rigid-ion Morse (force field) gives BaSrTi2O6 in Fm-3m an energy per atom referenced to the P4/mmm-ordered phase with 33% unlike pairs of 5.665 meV per atom. rev-vdW-DF2 predicts that BaSrHf₂O₆ in P4/mmm, No. 123 (P4/mmm chemical order, 67% hetero-pairs) (remark: doubtful: it includes the strain energy of another functional's geometry) has an energy per atom referenced to the P4/mmm-ordered phase with 33% unlike pairs of 2.357 meV per atom. PET-OMat-S (machine-learned potential) gives Ba2FeNbO6 in I4/mmm an energy per atom referenced to the P4/mmm-ordered phase with 33% unlike pairs of -30.66 meV per atom.